* MnCrAl2O4Cl4 in Fmm2: r2SCAN+rVV10 CBM effective mass 1.01 mₑ
* Ga₂Al₃P₂As₃ in Cm: PBE+D3(BJ) CBM effective mass 0.26 mₑ
* ordered Mg₀.₈Zn₀.₂O in C2/m: PBEsol CBM effective mass 0.32 mₑ
* ordered Sb₂S₁.₅Se₁.₅ in Pmn2₁, freestanding sheet, layer count 1: r2SCAN+D3(BJ) CBM effective mass 0.25 mₑ
* ordered Mg₀.₅Zn₀.₅Se in R3m: PBE CBM effective mass 0.13 mₑ
* Zn₂Cd₂TeSe₂S in P2: r2SCAN CBM effective mass 0.12 mₑ
* Zn2SnGeO6 in R3: PBE CBM effective mass 0.19 mₑ
* ordered Sn₀.₅Si₀.₅O₂ in Pnc2: PBE+D3 CBM effective mass 0.26 mₑ
* WSSe in P3m1: PBE+D3(BJ) CBM effective mass 0.62 mₑ
* GaAl₃PSbAs₂ in Pm: PBEsol CBM effective mass 0.10 mₑ
* alpha-arsenic telluride in C2/m: r2SCAN+D3(BJ) CBM effective mass 0.14 mₑ [observed: electron mass 0.36 m_e (300 K)]
* Al₆AsP₂Sb₃ in Pmm2: PBEsol (remark: doubtful: the gap is so narrow that the bands may be inverted) CBM effective mass 0.27 mₑ
* In2ScGaAl4O12 in P1: LDA CBM effective mass 0.34 mₑ
* NaLiAg₆I₈ in F4̄3m: PBE+D3(BJ) CBM effective mass 0.22 mₑ
* MgSn₂Ge₃O₆ in Pmm2: rVV10 CBM effective mass 0.75 mₑ
* Al₇GaTe₃Se₃S₂ in Pm: r2SCAN CBM effective mass 0.58 mₑ
* Sc₃InGa₂N₆ in Cm: r2SCAN CBM effective mass 0.49 mₑ
* Bi₂Te₂Se in R3̄m, freestanding sheet, layer count 1: PBE+D4 CBM effective mass 0.10 mₑ
* ordered InSe₀.₅S₀.₅ in P6₃mc, freestanding sheet, layer count 1: r2SCAN CBM effective mass 0.23 mₑ
* 3R-molybdenum diselenide: LDA CBM effective mass 0.54 mₑ [observed: MoSe2 (P63/mmc): electron mass 0.8 m_e (monolayer)]
* Cs₂SiCl₅F in I4mm: LDA CBM effective mass 0.69 mₑ
* YInAl10N12 in P-1: PBEsol CBM effective mass 0.51 mₑ
* Ti₂CO₂ in I4̄m2, freestanding sheet, layer count 1: optB88-vdW CBM effective mass 0.48 mₑ
* chalcopyrite CdSnP2 in I-42d: RPBE (remark: doubtful: the gap is so narrow that the bands may be inverted) CBM effective mass 0.03 mₑ [observed: electron mass 0.036 m_e (chalcopyrite, 300 K)]
* ordered Mg₀.₁₂₅Zn₀.₈₇₅S in P3m1: PBE CBM effective mass 0.18 mₑ
* ordered InTe₀.₅Se₀.₅ in C2/m, freestanding sheet, layer count 1: rev-vdW-DF2 CBM effective mass 0.42 mₑ
* Ga₃Al₂As₂P₃ in Cm: LDA (remark: doubtful) CBM effective mass 0.35 mₑ
* ε-indium monoselenide, freestanding sheet, 3-layer-thick film: rSCAN CBM effective mass 0.16 mₑ
* HfSSe in P3m1, freestanding sheet, layer count 1: PBE CBM effective mass 0.36 mₑ
* tetragonal zirconia: optB88-vdW CBM effective mass 0.79 mₑ
* ordered Hf₀.₂₅Zr₀.₇₅O₂ in I4̄2m: PBEsol CBM effective mass 0.78 mₑ
* 1T-hafnium diselenide, freestanding sheet, 4-layer-thick film: LDA (remark: doubtful: the gap is so narrow that the bands may be inverted) CBM effective mass 0.33 mₑ